Calculated properties

compound, symmetry, case, theory, result, expt.
TlScO3, R-3, -, "the study of doping limits (r2SCAN, against HSE06's band edges)", p-type pinning energy relative to the VBM 1.21 eV; n-type doping limit below the CBM -0.10 eV, -
barium iron copper arsenide (Ba2FeCu3As4), P42/mcm, -, r2SCAN, shear modulus of elasticity 30 GPa; modulus of elasticity 78 GPa, -
CsLa3SnTe3, P2/m, (101) surface, r2SCAN+rVV10, specific surface energy 0.52 J/m2, -
tetragonal strontium carbide, -, -, r2SCAN, ΔEf -0.14 eV per atom, "formation enthalpy = -84.5 kJ/mol (tetragonal, 298 K)"